Calculated properties

1. ordered Ba0.5Sr0.5CuSi (P-3m1, trigonal): PBEsol density of states within about 0.2 eV of the Fermi level 0.674 states/eV per atom, Drude plasma energy (mean over directions) 4.758 eV, Drude plasma energy (in the basal plane) 5.704 eV, Drude plasma energy (along c) 1.693 eV, resistivity times mean free path, ρλ (mean over directions) 12.25 10⁻¹⁶ Ω m², resistivity times mean free path, ρλ (in the basal plane) 8.833 10⁻¹⁶ Ω m²
2. Ti2PdSb3 (P-4m2, tetragonal): OFR2 density of states within about 0.2 eV of the Fermi level 0.681 states/eV per atom
3. Li2PdIn (F-43m, cubic): r2SCAN+rVV10 density of states within about 0.2 eV of the Fermi level 0.349 states/eV per atom, mean Fermi velocity 9.433 10⁵ m/s
4. ordered In0.5Ga0.5Sb0.75As0.25 (P3m1, trigonal), (0001) in-plane biaxial strain of -3%: HSE06 density of states within about 0.2 eV of the Fermi level 0.033 states/eV per atom, energy relative to the unstrained cell 19.51 meV/atom, mean in-plane stress, positive in tension -3.582 GPa